DFT results

tetragonal (P42/nmc) HfO2 with Sc on 6.25% of the cation sites and compensating vacancies on 1.56% of the O sites, stress-free, one quasi-random Hf30Sc2O63 cell; GGA-PBEsol (remark: the same calculation in r2SCAN+rVV10 missed its lab check); energy relative to the polar Pca21 phase 53.5 meV per formula unit
antipolar Pbca Hf0.5Zr0.5O2 co-doped with 6.25% Ta on the cation sublattice and 3.12% N on the anion sublattice, stress-free, one quasi-random Hf15Zr15Ta2O62N2 cell; HSE06 on r2SCAN+rVV10 geometries (remark: not checked against measurements); energy relative to the polar Pca21 phase -8.8 meV per formula unit
tetragonal (P42/nmc) Hf0.5Zr0.5O2 with Ca on 9.38% of the cation sites and compensating vacancies on 4.69% of the O sites, stress-free, one quasi-random Zr15Hf14Ca3O61 cell; GGA-PBEsol (remark: the same calculation in r2SCAN+rVV10 missed its lab check; a more distorted form of the stress-free polar phase is lower; the tetragonal cell is distorted, and is tetragonal only on average; nearer to cubic than to tetragonal); energy relative to the polar Pca21 phase -77.0 meV per formula unit
antipolar orthorhombic (Pbca) ZrO2 with Sc on 12.5% of the cation sites and Nb on 12.5% of the cation sites, stress-free, one quasi-random Zr24Sc4Nb4O64 cell; LDA (remark: not checked against measurements); energy relative to the polar Pca21 phase -13.5 meV per formula unit
antipolar orthorhombic (Pbca) ZrO2 co-doped with 6.25 cat.% Gd and 6.25 cat.% Ta, stress-free, one quasi-random Zr28Gd2Ta2O64 cell; HSE06 on r2SCAN+rVV10 geometries (remark: not checked against measurements); energy relative to the polar Pca21 phase -7.8 meV per formula unit
ZrO2:Al,Sc (P21/c monoclinic), Al on 3.12% and Sc on 3.12% of cation sites, compensating vacancies on 1.56% of O sites, stress-free, one quasi-random Zr30AlScO63 cell; GGA-PBEsol (remark: not checked against measurements); energy relative to the polar Pca21 phase -50.9 meV per formula unit
strontium-doped HfO2, monoclinic P21/c polymorph, 6.25% cation-site substitution, 3.12% of O sites vacant as compensation, stress-free, one quasi-random Hf30Sr2O62 cell; LDA (remark: not checked against measurements); energy relative to the polar Pca21 phase -8.9 meV per formula unit
tetragonal P42/nmc phase of Hf0.5Zr0.5O2 with La (12.5% of cation sites) and Ti (6.25% of cation sites), charge-balanced by vacancies on 3.12% of the O sublattice, stress-free, one quasi-random Hf13Zr13La4Ti2O62 cell; r2SCAN+rVV10 (remark: this method missed its lab check; the tetragonal cell is distorted, and is tetragonal only on average); energy relative to the polar Pca21 phase -30.2 meV per formula unit
antipolar o-ZrO2 (Pbca) containing 6.25% Gd and 3.12% Si on a cation basis plus compensating V_O on 1.56% of the O sublattice, stress-free, one quasi-random Zr29Gd2SiO63 cell; LDA (remark: not checked against measurements); energy relative to the polar Pca21 phase -4.3 meV per formula unit
P21/c monoclinic Hf0.5Zr0.5O2 with cation-site V (6.25%) and anion-site N (3.12%), stress-free, one quasi-random Hf15Zr15V2O62N2 cell; HSE06 on r2SCAN+rVV10 geometries (remark: not checked against measurements); energy relative to the polar Pca21 phase -68.0 meV per formula unit
Hf0.5Zr0.5O2 in the antipolar Pbca structure with a cation-site Ti doping level of 3.12%, stress-free, one quasi-random Zr16Hf15TiO64 cell; HSE06 on r2SCAN+rVV10 geometries (remark: not checked against measurements); energy relative to the polar Pca21 phase -8.6 meV per formula unit
cobalt-doped ZrO2, monoclinic P21/c polymorph, 3.12% cation-site substitution, 1.56% of O sites vacant as compensation, stress-free, one quasi-random Zr31CoO63 cell; r²SCAN (remark: not checked against measurements); energy relative to the polar Pca21 phase -51.6 meV per formula unit
P21/c HfO2 with 6.25% Sr on the cation sublattice, 3.12% compensating vacancies on the O sublattice and sequential dopant filling of adjacent (010) cation planes (indexed in the polar cell), stress-free, Hf30Sr2O62 cell; LDA (remark: not checked against measurements); energy relative to the polar Pca21 phase -19.3 meV per formula unit
Hf0.5Zr0.5O2 + 12.5 at.% Gd (cation basis), orthorhombic Pbca, antipolar, with 3.12% of O sites empty to balance the dopant charge, stress-free, one quasi-random Hf14Zr14Gd4O62 cell; r²SCAN (remark: not checked against measurements); energy relative to the polar Pca21 phase 0.2 meV per formula unit
non-polar orthorhombic (Pbcn) HfO2 with Er on 6.25% of the cation sites and compensating vacancies on 1.56% of the O sites, stress-free, one quasi-random Hf30Er2O63 cell; r2SCAN+rVV10 (remark: not checked against measurements); energy relative to the polar Pca21 phase 91.3 meV per formula unit
tetragonal (P42/nmc) HfO2 with Al on 12.5% of the cation sites and compensating vacancies on 3.12% of the O sites, stress-free, one quasi-random Hf28Al4O62 cell; r²SCAN (remark: the same calculation in r2SCAN+rVV10 missed its lab check; a more distorted form of the stress-free polar phase is lower; the tetragonal cell is distorted, and is tetragonal only on average); energy relative to the polar Pca21 phase -47.7 meV per formula unit